Cu3Hf3N (Fd-3m, cubic) / DFT (r2SCAN) / shear modulus: 90 GPa / Young's modulus: 230 GPa
CCo3Nb3 (Fd-3m, cubic) / DFT (r2SCAN) / largest atomic moment: 1.76 μB / magnetisation: 0.56 T / size of the spin polarisation at Fermi level: 5 % / lead of parallel spins over the best other order: 53 meV per magnetic atom
NbS6Ta2 (P-31m, trigonal) / vdW-DF-cx / volume: 18.7 Å³/atom
Ir2Nd5O12 (C2/m, monoclinic) / DFT (r2SCAN) (remark: 4f moments left out) / largest atomic moment: 0.61 μB / magnetisation: 0.00 T / lead of parallel spins over the best other order: -20 meV per magnetic atom
Sr2La2O5 (Cmce) / G0W0 with the Bethe-Salpeter equation (from r2SCAN) / calculated binding energy of the exciton that the optical gap counts: 0.53 eV
Al10MgO16 (Cm, monoclinic) / hybrid DFT (HSE06) / strength of the strongest infrared line in HSE06: 1394 km/mol per formula unit / strength per volume of all the infrared lines in HSE06: 83.09 km/mol per Å³ / share of the strongest infrared line in the strength of all, in HSE06: 7 % / highest vibration at Γ, without the longitudinal shift, in HSE06: 913 cm⁻¹
ordered Sc0.25Al0.75N (Amm2, orthorhombic), point defect Mg_Sc / the study of a defect (r2SCAN, against HSE06's band edges) / defect's formation energy in mid-gap, under the growth that favours it: -0.16 eV
Bi2InRb3 (Ibam, orthorhombic) / HSE06 with spin-orbit coupling / excess of the least direct gap over the band gap by HSE06 with spin-orbit coupling: 0.00 eV / narrowing of HSE06's band gap by spin-orbit coupling: 0.50 eV
α-tungsten carbide, B in dilute solid solution / DFT (r2SCAN) / heat of solution of B on C's site: 0.39 eV / heat of solution of B on C's site at saturation: 1.15 eV / change of volume by one atom of B on C's site: 1.8 Å³
Ta5W2 (R-3m) / r2SCAN+rVV10 / shear modulus: 82 GPa / Young's modulus: 220 GPa
ordered InSb0.5As0.5 (P-4m2, tetragonal), point defect Ag_i / the study of a defect (r2SCAN+rVV10, against HSE06's band edges) / defect's formation energy in mid-gap, under the growth that favours it: 0.78 eV / interstitial's formation energy in mid-gap, from its element: 0.78 eV
Cr3KS5 (C2/m, monoclinic), element: Cr / r2SCAN+U+V (U and V by linear response) / largest moment of an atom by r2SCAN+U+V: 3.07 μB
Ca3MnNiO6 (R-3c, rhombohedral) / DFT (r2SCAN) / energy of formation: -2.59 eV/atom
AgHg2InSe4 (I-42m, tetragonal) / r2SCAN+rVV10 / net moment: 0.00 μB/atom
beta-Mg24Y5 / DFT (r2SCAN) / volume: 24.5 Å³/atom
Si2Ti3 (P4/mbm, tetragonal) / r2SCAN+rVV10 / bulk modulus: 155 GPa
BiCdSbSn (R3m, rhombohedral) / r2SCAN+rVV10 / volume: 36.2 Å³/atom
Na6Nb3O24ScSi6 (P1, triclinic) / DFT (r2SCAN) / net moment: 0.00 μB/atom
AuInZr (F-43m, cubic) / DFT (r2SCAN) / density: 9.90 g/cm³ / energy above competing phases: -75 meV/atom / cohesive energy: 4.45 eV/atom
Sc2S3-type lutetium(III) selenide(010) / DFT (r2SCAN) / ionization energy: 5.51 eV
Ag2CdGeS4 (Pna21, orthorhombic), point defect Mn_Ge / r2SCAN, against HSE06's band edges / defect's donor level, below the conduction-band bottom: 1.38 eV / defect's acceptor level, above the valence-band top: 1.05 eV / defect's deepest level, from the nearer band edge: 0.96 eV
Mn5Ni (Amm2, orthorhombic) / DFT (r2SCAN) / largest atomic moment: 3.63 μB / magnetisation: 0.00 T / size of the spin polarisation at Fermi level: 0.00 %
As2Hg (C2/m, monoclinic) / r2SCAN+D4 / calculated excess of a free layer's least direct gap over its band gap: 1.09 eV / depth of a free layer's highest filled level below the vacuum's: 4.87 eV / step in the vacuum level across a free layer: 0.00 eV / calculated excess of a free layer's band gap over the crystal's: 0.85 eV / net moment of a free layer: 0 μB per nm²
AsBi5Sr8 (I-4, tetragonal) / r2SCAN+rVV10 (remark: with most of the surface rearranged) / elongation of the equilibrium shape: 1.03 / flatness of the equilibrium shape: 1 / share of the equilibrium shape on its main form of face: 23 % / mean surface energy of the equilibrium shape: 0.63 J/m² / formation energy of a 5 nm particle: -0.953 eV per atom / sphericity of the equilibrium shape: 0.96